First-principles data

We ran ωB97M-V//ωB97X-D3(BJ) on the gas-phase dissociation TaFCl4⁻ → TaCl4 + F⁻ (remark: not checked against measurements) and found that its 0 K dissociation energy is 4.58 eV.
When gas-phase negative ion formation via e⁻ + SnH2F2 → SnHF2⁻ + H is calculated with PBE0-D3(BJ)//ωB97X-D3(BJ) (remark: not checked against measurements), the thermochemical reaction threshold ΔE(0 K) is 0.04 eV.
We ran r2SCAN-D4//PBE0-D3(BJ) on the gas-phase reaction AlMe2Cl(AsH3) → AlMe2Cl + AsH3 (remark: this method missed its lab check) and found that its BDE at 298 K is 38.0 kJ/mol.
We ran HSE06 on r2SCAN geometries on an O atom (bonded to 2 Ga and 1 Zn; 2.70 Å from the defect) at interstitial H (charge -1; as a hydroxyl; nearest metals Ga at 2.4 Å, In at 2.6 Å, Ga at 2.7 Å, Ga at 2.9 Å and Zn at 3.1 Å) in amorphous InGaZnO4 (cooled at 3 K/ps) (remark: such values missed their lab check; a learned potential made the glass; metals trap two of the electrons, and in HSE06 such forms are almost never as stable as charge +1) and found that its ¹⁷O quadrupolar coupling constant C_Q is -5.60 MHz.
When a single interstitial Mo atom in a-La2O3 (charge state q = +2, lowest-energy site per supercell, averaged over supercells) is calculated with r²SCAN (remark: a learned potential made the glass; charge or spin leaves the guest in some cells), the atoms-in-molecules (AIM) charge on Mo is 1.34 e and the net spin magnetization is 2.7 Bohr magnetons.
When V_Mo point defect in a suspended 2H-MoSe2 monolayer is calculated with HSE06 (remark: not checked against measurements), the formation energy for charge state q = 0, with μ_Mo from body-centered cubic Mo is 6.60 eV, the zero-charge formation energy in Mo-rich growth conditions is 6.60 eV and the zero-charge formation energy in Se-rich growth conditions is 4.30 eV.
We ran PBEsol on a random distribution of Ru on the Si sublattice of Ru1 Si1 [Pm-3m] (2.8 defects per 100 lattice sites, i.e. 6% of the Si sublattice) and found that its minimum Si–Si nearest-neighbor distance is 2.74 Å, its d_min(Si–Ru) is 2.31 Å and its minimum Ru–Ru nearest-neighbor distance is 2.44 Å.
When a gallium dangling bond back-bonded to three nitrogen atoms near the interface of SiO2 on polar Al0.25Ga0.75N faces (0.6 Å into the Al0.25Ga0.75N from interface 1, the metal face, (0001), of Al0.25Ga0.75N against SiO2, total charge 0, reaction: Ga• + H2O → Ga-OH + H) is calculated with r²SCAN (remark: one path at one site in one model; the released atom ends up bonded, not free; may include a change elsewhere in the stack; the products have a lower arrangement; not checked against measurements), the formation energy of the final state from the neutral dangling bond and gas-phase H2O is 0.04 eV.
When a single gas-phase pair of neutral Ti and La atoms (lowest state identified, negative values mean the lanthanum end is negative) is calculated with scalar-relativistic r2SCAN, the electric dipole moment at an internuclear distance of 1.3 Å is 0.94 D, the electric dipole moment at an internuclear distance of 1.4 Å is 1.10 D, the electric dipole moment at an internuclear distance of 1.5 Å is 0.93 D, the electric dipole moment at an internuclear distance of 1.6 Å is 0.36 D, the electric dipole moment at an internuclear distance of 1.8 Å is 0.70 D and the electric dipole moment at an internuclear distance of 2 Å is 1.98 D.
We ran HSE06 on interstitial Ti in beta-Si3N4 (charge +2, spin 1, about S6 symmetry, nucleus: Ti with 6 N at 2.39 Å, part of the defect and with the most spin) (remark: transition-metal guests' couplings missed their lab check; much of the isotropic part may be the PAW potential's error; the orbital term is left out, and may be large) and found that its ⁴⁷Ti Fermi contact term a_iso is 39.1 MHz.
When the removal of one surface atom as MoF6(g) on F adsorbed on clean Mo(100), coverage 30.3 nm⁻² (0.79 nm² surface cell) is calculated with r2SCAN+rVV10 (remark: not checked against measurements; a rebuilt layer, which a real surface needn't reach; an upper bound; its electronic state is in doubt; r2SCAN+rVV10's magnetism here may be an artefact), the lowest removal energy found among the sites, with any ligands supplied by the surface is 2.66 eV.
We ran harmonic transition-state theory on rev-vdW-DF2 on the surface reaction H2O_ads + Cl_ads → HCl_ads + OH_ads on Al-terminated θ-CuAl2(001) (remark: this method missed its lab check on barriers; a lower minimum lies just before the saddle) and found that its log10 of the forward rate constant in site⁻¹ s⁻¹ at 200 °C and unit coverages is 7.1, its log10 of the forward rate constant in site⁻¹ s⁻¹ at 300 °C and unit coverages is 7.9 and its log10 of the forward rate constant in site⁻¹ s⁻¹ at 400 °C and unit coverages is 8.5.
When the gas-phase oxidative addition WCp2 + CH4 → WH(CH3)Cp2 is calculated with transition-state theory with Eckart tunneling on ωB97M-V//ωB97X-D3(BJ) (remark: this method missed its lab check on rates; needs a change of spin, so may be far slower; may be far slower at low pressure; a path in another spin may be far faster; strong spin-orbit coupling is left out), the log10 of the HPL rate coefficient (cm³ molecule⁻¹ s⁻¹) on the triplet PES at 100 °C is -36.8, the log10 of the HPL rate coefficient (cm³ molecule⁻¹ s⁻¹) on the triplet PES at 200 °C is -31.7, the log10 of the HPL rate coefficient (cm³ molecule⁻¹ s⁻¹) on the triplet PES at 300 °C is -28.3 and the log10 of the HPL rate coefficient (cm³ molecule⁻¹ s⁻¹) on the triplet PES at 400 °C is -25.8.
We ran PBEsol on As1 Ga1 [F-43m] (tensile axis ∥ [211], all other σ_ij = 0) (remark: the same calculation in r2SCAN missed its lab check) and found that its theoretical tensile strength, taken at the first true-stress peak is 13.0 GPa.
When the gas-phase dissociative ionization e⁻ + GeMe2F → GeMe2⁺ + F + 2 e⁻ is calculated with ωB97M-V//ωB97X-D3(BJ) (remark: not checked against measurements), the thermochemical reaction threshold ΔE(0 K) is 12.14 eV.
We ran LAK + Boltzmann transport with a constant mean free path on As2 Ba1 Pd2 [I4/mmm] (r²SCAN geometry) (remark: not checked against measurements) and found that its transverse ordinary magnetoresistance Δρ/ρ_0 (three-axis mean, B × mean free path = 100 T·nm) is 5.2 %, its transverse ordinary magnetoresistance Δρ/ρ_0 (three-axis mean, B × mean free path = 1000 T·nm) is 75 %, its orbital contribution to the longitudinal magnetoresistance at Bλ = 100 T nm, averaged over x, y and z is 1.9 % and its orbital contribution to the longitudinal magnetoresistance at Bλ = 1000 T nm, averaged over x, y and z is 24 %.
When W in place of one Rh atom 0.5 Å below the Si-terminated MnP-type RhSi(011) surface (axes b < a < c) is calculated with rev-vdW-DF2 (remark: this method missed its lab check on pure metals), the substitutional energy of W at the Rh site (μ_W and μ_Rh from the pure solids) is 2.83 eV and the energy of segregation from the corresponding site 3.3 Å deep to this site (negative if favorable) is 0.42 eV.
We ran HSE06-D3(BJ)//r2SCAN+rVV10 on the reaction SnH4(g) + H* → SnH3* + H2(g) (exchange with a surface group; the two bonds swap partners) at a surface Ge atom next to Ge on H-terminated Si(001)-(2×1) (2.36 nm² surface cell) (remark: not checked against measurements) and found that its transition-state energy relative to the adsorbed state is 1.80 eV, its apparent barrier referenced to separated reactants is 1.44 eV, its reverse reaction barrier relative to the adsorbed product state is 2.28 eV and its E_a,overall incl. desorption (largest energy increase from any state to a later one) is 1.80 eV.
When the elementary step CHNH2* → NH2* + CH* on Si-terminated PtSi(011) (b < a < c setting) is calculated with harmonic transition-state theory on rev-vdW-DF2 (remark: this method missed its lab check on barriers), the log10 k_f(200 °C) in s⁻¹ is 0.2, the log10 k_f(300 °C) in s⁻¹ is 2.3 and the log10 k_f(400 °C) in s⁻¹ is 3.8.
We ran DD-RSH-CAM on Er on Si's site in 4H-SiC [P63mc] (on the 2a site with 4 C neighbours at a mean 1.88 Å) (remark: this method missed its lab check) and found that its maximum stable charge state is 1 e and its lowest stable charge state q is -1 e.
When C4H5NO2 in aqueous solution (singlet, protonated at amide N; ligand, in any protonation state: succinimidate) is calculated with B3LYP-D4/C-PCM with 12 explicit outer waters, the average number of HBs donated to the outer solvating waters is 1 and the average number of hydrogen bonds accepted from outer-sphere water molecules is 3.3.
We ran LAK on r2SCAN geometries on a Ga atom (bonded to 5 O at 1.88 to 2.03 Å) in a-Ga2O3 (quenched sample no. 1, free of defects) (remark: such values missed their lab check; a learned potential made the glass) and found that its ⁷¹Ga quadrupolar coupling constant C_Q is 9.3 MHz.
We ran r²SCAN on P6_3mc ZnO with a substitutional Zr_Zn concentration of 5.9×10²⁰ cm⁻³ (1.39% of Zn sites) (periodic neutral impurities, r2SCAN lattice of the undoped host, spin-orbit coupling neglected) (remark: not checked against measurements) and found that its energy of the lowest VBM-derived level in the doped crystal relative to the undoped VBM is -0.297 eV, its spectral weight in the lowest-energy level arising from valence band edge splitting is 17 %, its change in energy with doping of the next-to-lowest level arising from valence band edge splitting is 0.055 eV and its SW of the 2nd-lowest VBM sublevel is 75 %.
We ran r²SCAN on cleavage through a sheet of interstitial He in the (111) plane of Al [Fm-3m] (3.63 He per nm² or 1 per 4 primitive cells of the plane, neutral cell, cut between atomic planes 2.30 Å apart, with He on the relaxed surface after cleaving) and found that its work function Φ (of the face with He) is 4.08 eV.